First-principles data

Q: What does DFT (PBEsol) give for CuNi2Sn in #139?
A: The direction-averaged ρλ is 7.678 10⁻¹⁶ Ω m², the ρλ figure of merit for c-axis transport is 6.351 10⁻¹⁶ Ω m², the Poisson's ratio (Voigt–Reuss–Hill average) is 0.361, the longitudinal wave speed cL in a polycrystal is 5.011 km/s, the speed of sound (shear waves, polycrystal) is 2.334 km/s and the θD^el is 334.6 K.